Computed values

1. gaseous SiFBrI2⁺, doublet, cation of: bromofluorodiiodosilane: ωB97X-D3(BJ) Hirshfeld ρ_s(Br) 0.00, Hirshfeld spin population per I atom 0.50